{"formula": "Sc₆Sb₅Te", "sg": "C2/m", "case": "(131)-oriented surface", "xc": "r2SCAN+rVV10", "surface energy [J/m²]": 0.70}
{"formula": "Tm₃MgIr₄", "sg": "R3̄m", "case": "(112̄0)-oriented surface", "xc": "r²SCAN", "surface energy [J/m²]": 1.83}
{"formula": "Mg₂CdTe₃", "sg": "Imm2", "case": "(132)-oriented surface", "xc": "r2SCAN+rVV10", "surface energy [J/m²]": 0.44}
{"formula": "TeI₃Cl", "sg": "Pmn2₁", "case": "(211)-oriented surface", "xc": "r2SCAN+rVV10", "surface energy [J/m²]": 0.18}